Calculated properties

Calculations on cubic Ti$_{6}$Pt$_{7}$Ga$_{16}$ (space group Fm-3m) with r²SCAN yield a mean Bader charge (Ti) of 1.19 e, a mean Bader charge (Pt) of -1.57 e and a mean Bader charge (Ga) of 0.24 e. Calculations on monoclinic Ti$_{3}$Mn$_{5}$P$_{4}$ (space group Pm) with r²SCAN yield an electrons per atom (filled shells, Ti 3d) of 3.1, a band centre from the Fermi level (filled shells, Ti 3d) of -2.33 eV, an electrons per atom (filled shells, Mn 3d) of 5.9, a band centre from the Fermi level (filled shells, Mn 3d) of -2.44 eV, an electrons per atom (filled shells, P 3p) of 3.9 and a band centre from the Fermi level (filled shells, P 3p) of -5.02 eV. Calculations on hexagonal Ir$_{2}$Si$_{3}$ (space group P6$_{3}$/mmc) with r²SCAN yield a states at Fermi level with spin-orbit coupling of 0.30 per eV per atom and a cohesive energy with spin-orbit coupling of 5.91 eV/atom. With r²SCAN, we obtain for orthorhombic MoCr$_{2}$C (space group Cmcm) a quadrupole coupling size (Cr) of 5.93 MHz, a highest NQR line (Cr) of 3.06 MHz, a field gradient Vzz (C) of 0.71 ×10²¹ V/m² and a field gradient's asymmetry (C) of 0.86. With r²SCAN+rVV10, we obtain for trigonal Hf(HPO$_{3}$)$_{2}$ (space group P-3m1) an electron mass (in the ab plane) of 0.67 m_e and an electron mass (along c) of 2.6 m_e. Calculations on monoclinic Fe$_{3}$O$_{2}$F$_{4}$ (space group Pm) with r²SCAN+U yield an electron density of states mass of 10 m_e, an effective density of conduction states at 300 K of 8.3e+20 per cm³, a distance to the next conduction band of its spin of 0.00 eV, a distance to the conduction bottom of the other spin of 0.31 eV, a hole density of states mass of 15 m_e and an effective density of valence states at 300 K of 1.4e+21 per cm³. Calculations on rhombohedral AgH$_{3}$F$_{4}$ (space group R-3c) with r²SCAN yield a mean Bader charge (Ag) of 0.84 e, a mean Bader charge (H) of 0.75 e and a mean Bader charge (F) of -0.77 e. With r²SCAN+U, we obtain for Ca3V5O12 (space group C2/c) an electron mass (at 19° from c) of 5.7 m_e, an electron mass (along b) of 6.5 m_e and an electron mass (at 19° from the normal to the bc plane) of 11 m_e.